r2SCAN meta-GGA run on lutetium cobalt boride Lu₃Co₁₁B₄ (P6/mmm) (remark: the magnetic order is undecided) finished: maximum on-site magnetic moment = 1.96 μ_B, saturation magnetization = 0.60 T, magnitude of the spin polarisation of the Fermi-level density of states = 55 %, energy gain of the FM state over the most stable alternative spin configuration = 2 meV per magnetic atom
r2SCAN meta-GGA run on intermetallic BaRh (P3̄m1) finished: mass density = 5.18 g cm⁻³, signed distance to the hull of all other phases (positive above) = 93 meV atom⁻¹, crystal binding energy relative to isolated atoms = 3.87 eV per atom, DOS at EF = 1.06 per eV per atom
r2SCAN meta-GGA run on AuPN2 (I-42d) finished: enthalpy of formation = 0.2 eV per atom
r2SCAN meta-GGA run on scandium iridium oxide ScIrO₄ (P2₁/c), interstitial H atom finished: binding energy of a single interstitial H atom = 1.08 eV, effective volume of one added hydrogen atom = 2.9 Å^3, change in total magnetic moment of the cell on adding one H atom = 1 μ_B
r2SCAN meta-GGA run on CaGeO3 (C2/c), (10-1) surface finished: specific surface energy = 0.7 J m-2
HSE06 hybrid DFT run on thallium strontium scandium oxide TlSr₁₆Sc₁₅O₄₀ (Cm) finished: calculated energy band gap = 4.4 eV
r²SCAN+rVV10 run on lead cadmium selenide Pb₃CdSe₄ (R3̄m) finished: calculated direct band gap = 0.73 eV
r²SCAN+rVV10 run on CTe₂ (carbon ditelluride) (I4̄2d), treated as non-magnetic finished: enthalpy of formation = 0.9 eV per atom
DFT (PBEsol) run on Ti2NbC3 (Pnma) finished: magnetization M = 0.0 μ_B/atom
DFT-LDA run on iridium silicide Ir₃Si₂ (P3̄m1), (011̄1) face finished: work function Φ = 5.0 eV
HSE06 hybrid DFT run on rhodium thallium lead selenide Rh₃TlPbSe₂ (R3̄m) finished: calculated energy band gap = 0.0 eV
r2SCAN meta-GGA run on thorium palladium silicide ThPdSi (I4₁md) finished: V/N = 21 Å³ per atom
r²SCAN0 run on Nd₂Sn₂O₇ (neodymium stannate) (Fd3̄m) finished: mass density = 7.22 g cm⁻³, signed distance to the hull of all other phases (positive above) = -126 meV atom⁻¹
r2SCAN meta-GGA run on intermetallic Mn₂CuAl₃(0 1 0) (Cmmm) finished: specific surface energy = 1.7 J m-2
r2SCAN meta-GGA run on vanadium copper aluminum carbide V₆₄CuAl₃₁C₃₂ (P6̄m2) finished: enthalpy of formation = -0.6 eV per atom
r2SCAN meta-GGA run on ordered Mg₀.₅Cd₀.₅Po(011̄8) (R3m) finished: specific surface energy = 0.2 J m-2
HSE06 with spin-orbit coupling where it matters, at 300 K run on Cd₂GeSiAs₄ (I4̄) finished: HSE06 density-of-states hole mass mdh = 0.29 m₀
r²SCAN+U run on calcium vanadium oxide CaV₂O₄ (P2₁/c), neutral vacancy on the vanadium sublattice finished: vacancy-induced change in total magnetic moment = 1 μ_B
r2SCAN meta-GGA run on intermetallic Ti₆Co₅Cu (Immm) finished: bulk modulus B = 153 GPa
r²SCAN+rVV10 run on barium gallium germanide Ba₂Ga₃Ge (Pmm2) finished: enthalpy of formation = -0.6 eV per atom
r2SCAN meta-GGA run on scandium iron antimonide Sc₆FeSb₂ (P6̄2m), (112̄0) face finished: specific surface energy = 1.1 J m-2
HSE06 hybrid DFT run on LiH₅C₃O₄ (P2₁/c) finished: calculated direct band gap = 6.73 eV
r²SCAN+rVV10 run on K2HgSnTe4 (I-42m) finished: magnetization M = 0.0 μ_B/atom
r2SCAN meta-GGA run on calcium bismuth oxide CaBiO₃ (P2₁/c), (1 1 3̄) face finished: E_ads(CO) on a metal or metalloid ion = -0.34 eV